Computed values

Task: estimate the r²SCAN+rVV10 result for the etch step *ZrF2 + *O + HF(g) + HF(g) → *ZrF2-F + *O-H + HF(g) (HF splitting its H-F bond over ZrF2 and O, with a second HF as the proton's relay) on fluorinated monoclinic ZrO2(001), with 7.5 bridging F per nm² (computational cell spanning 1.07 nm² in the surface plane).
Answer: length of the newly formed Zr–F bond in the product 1.93 Å and length of the newly formed O–H bond in the product 0.97 Å